DFT results

| Formula | System | Method | Remark | Change in atomic-sphere s occupancy Δn_s (same atom, with the defect minus without) |
|---|---|---|---|---|
| amorphous In-Zn oxide (In:Zn = 2:1) | In atom (with a share of the trapped electrons; neighbours O at 2.08, 2.10, 2.17 and 2.27 Å; nearest metal In at 2.77 Å; 3.09 Å from the defect) at interstitial H (charge -1; as a hydroxyl; nearest metals Zn at 2.4 Å, Zn at 2.5 Å, In at 2.7 Å, In at 2.8 Å and In at 3.0 Å) | r²SCAN | a learned potential made the glass; metals trap two of the electrons, and in HSE06 such forms are almost never as stable as charge +1; includes a lasting rearrangement of the glass | 0.07 |